With r2SCAN + a Boltzmann size-effect model, we obtain for orthorhombic Ni2Si ((011) surface orientation, in-plane transport direction orthogonal to [100], no grain boundaries, purely diffuse surface scattering) (remark: not checked against measurements; its bulk resistivity comes from a calculation that missed its lab check) a resistivity of a 5 nm wide square wire at 295 K of 43.6 μΩ cm, a resistivity of a 10 nm wide square wire at 295 K of 31.5 μΩ cm and a resistivity of a 20 nm wide square wire at 295 K of 25.3 μΩ cm.
Calculations on gaseous SnMe2Et⁻ (singlet, anion of: ethyldimethyltin) with ωB97X-D3(BJ) yield a Sn–C interatomic distance (central atom to ligand) of 2.231 Å, a smallest angle subtended at tin by two bonded carbon atoms of 93 deg and a maximum C-Sn-C angle of 94 deg.
Calculations on an O atom (bonded to 4 In; 3.35 Å from the defect) at interstitial H (charge -1; as H on metal; nearest metals In at 1.8 Å, In at 1.9 Å, In at 3.2 Å, In at 3.3 Å and In at 3.4 Å) in In2O3 with an amorphous structure with HSE06 on r2SCAN geometries (remark: such values missed their lab check; a learned potential made the glass; usually not the lowest form at this charge; includes a lasting rearrangement of the glass) yield a ¹⁷O quadrupole coupling constant (C_Q) of -4.47 MHz.
Calculations on an O atom (bonded to 2 In and 1 Ga; 3.19 Å from the defect) at interstitial H (charge -1; as H on metal; nearest metals In at 1.7 Å, In at 3.0 Å, Ga at 3.2 Å, In at 3.3 Å and Zn at 3.6 Å) in amorphous InGaZnO4 of low density (4.75 g/cm³) with r²SCAN (remark: such values missed their lab check; a learned potential made the glass; usually not the lowest form at this charge) yield a ¹⁷O quadrupole coupling constant (C_Q) of 6.18 MHz and an EFG tensor asymmetry of 0.61.
Calculations on the gas-phase ion-pair formation e⁻ + BMe2Cl → BMe2⁺ + Cl⁻ + e⁻ with PBE0-D3(BJ)//ωB97X-D3(BJ) (remark: not checked against measurements) yield a thermochemical onset at 0 K of 7.83 eV.
With LAK on r2SCAN geometries, we obtain for H-substituted SnO2 (P42/mnm, O-site dopant fraction x = 3.12%, N_H = 1.7×10²¹ cm⁻³) (neutral dopants on a regular lattice, r2SCAN cell of the dopant-free crystal, SOC off) (remark: the same calculation in HSE06 missed its lab check) a calculated energy gap change due to doping, between the band edges of host character of 0.380 eV.
Calculations on the etch step (*Si)3Si• + HBr(g) → (*Si)3SiBr + H(g) (the dangling bond taking Br from HBr) on Si(111) surface with each topmost Si atom bonded to one H atom (1.15 nm² supercell) with transition-state theory on r2SCAN+rVV10 (remark: this method missed its lab check on barriers; semilocal DFT tends to lower or remove radicals' barriers) yield a log10 of the forward rate per vacant site (s⁻¹) from the gas at a reactant partial pressure of 1 Torr and 25 °C of 1.7, a log10 of the forward rate per vacant site (s⁻¹) from the gas at a reactant partial pressure of 1 Torr and 250 °C of 2.7, a log10 of the forward rate per vacant site (s⁻¹) from the gas at a reactant partial pressure of 1 Torr and 600 °C of 3.4, a common logarithm of the rate coefficient in s⁻¹ for crossing the barrier from the adsorbed state at 25 °C of 6.0, a common logarithm of the rate coefficient in s⁻¹ for crossing the barrier from the adsorbed state at 250 °C of 9.4 and a common logarithm of the rate coefficient in s⁻¹ for crossing the barrier from the adsorbed state at 600 °C of 11.2.
With LDA, we obtain for the Ruddlesden-Popper phase Ca4Zr3O10 (stress-free P21/c structure, axes of the undistorted Ruddlesden-Popper cell, a ≤ b) (remark: not checked against measurements; the Ruddlesden-Popper cell can't hold tilts that may lower it) an average cation–anion–cation bond angle between linked octahedra of 144.6 deg and a greatest deviation of any interaxial angle from 90° of 2.0 deg.
Calculations on B adlayer on the Mo(111) surface (1.2 nm² surface supercell) with optB88-vdW//rev-vdW-DF2 yield an average formation energy per adsorbed species at 0.8 per square nanometre, relative to BH3 and H2 in the gas phase of -1.03 eV, an average formation energy per adsorbed species at 2.5 per square nanometre, relative to BH3 and H2 in the gas phase of -1.73 eV, an average formation energy per adsorbed species at 8.3 per square nanometre, relative to BH3 and H2 in the gas phase of -1.61 eV, an average formation energy per adsorbed species at 11.6 per square nanometre, relative to BH3 and H2 in the gas phase of -1.59 eV, an average formation energy per adsorbed species at 17.5 per square nanometre, relative to BH3 and H2 in the gas phase of -1.49 eV and an average formation energy per adsorbed species at 23.3 per square nanometre, relative to BH3 and H2 in the gas phase of -1.43 eV.
With CCSD(T)//ωB97X-D3(BJ), we obtain for the gas-phase dissociation AlMe2(vinyl) → AlMe(vinyl) + CH3 (remark: not checked against measurements) a BDE at 0 K of 3.57 eV.
With r2SCAN with HSE06 band edges, we obtain for the C_N defect in α-Si3N4 (at the 2a Wyckoff position, CN = 3 (Si), d_avg = 1.73 Å, Δμi = 0 for all exchanged species, referenced to the pure elements) (remark: not checked against measurements) a ΔHf (EF = E_VBM + Eg/2) of 3.07 eV and a defect charge state q (EF at midgap) of -1 e.
Calculations on a Ga atom (bonded to 4 O; 2.34 Å from the defect) at interstitial H (charge -1; as a hydroxyl; nearest metals Ga at 2.3 Å, In at 2.7 Å, Ga at 2.9 Å, In at 2.9 Å and Ga at 2.9 Å) in amorphous In-Ga-Zn-O (In:Ga:Zn = 2:2:1) with LAK on r2SCAN geometries (remark: such values missed their lab check; a learned potential made the glass; metals trap two of the electrons, and in HSE06 such forms are almost never as stable as charge +1) yield a NQCC C_Q for Ga-71 of 15.4 MHz.
Calculations on gaseous RuO2Br (name: bromodioxoruthenium) with ωB97M-V//ωB97X-D3(BJ) yield a Ru 4d character of the excess-electron orbital in the relaxed anion of 66 %, a Br 4p character of the excess-electron orbital in the relaxed anion of 17 %, an O 2p character of the excess-electron orbital in the relaxed anion of 15 % and an RMS radius of the excess-electron orbital in the relaxed anion of 1.6 Å.
Calculations on gaseous PMe2⁻ (singlet, anion of: dimethylphosphorus) with ωB97X-D3(BJ) yield a Hirshfeld atomic charge of P of -0.51 e and a net charge on each methyl ligand from Hirshfeld population analysis of -0.24 e.
Calculations on one H2O molecule in amorphous-phase HfAl2O5 with transition-state theory on r2SCAN+rVV10 (remark: not checked against measurements; a learned potential made the glass; for the intact gas, which may also react with the glass; may be too low, as a cell with no path isn't counted; uncertain by an order of magnitude or more; a real film may be far more permeable; in some cells the gas reacts beyond the saddle) yield a lg P at 200 °C (permeability P in mol/(m·s·Pa), dilute permeant, median over 2 cells) of -34.5 and a lg P at 400 °C (permeability P in mol/(m·s·Pa), dilute permeant, median over 2 cells) of -29.1.
Calculations on a free-standing (100) film of 16 cation layers cut from tetragonal (P42/nmc) Hf0.5Zr0.5O2 (indexed on a 3.6 × 3.6 × 5.2 Å cell, Hf and Zr in alternate planes, bare) with r2SCAN+rVV10 (remark: not checked against measurements) yield an average bond length in cation layer 1 from the surface (averaged over both surfaces) of 2.108 Å, an average bond length in cation layer 2 from the surface (averaged over both surfaces) of 2.138 Å, an average bond length in cation layer 3 from the surface (averaged over both surfaces) of 2.109 Å, an average bond length in cation layer 4 from the surface (averaged over both surfaces) of 2.144 Å, an average bond length in cation layer 5 from the surface (averaged over both surfaces) of 2.131 Å and an average bond length in cation layer 6 from the surface (averaged over both surfaces) of 2.150 Å.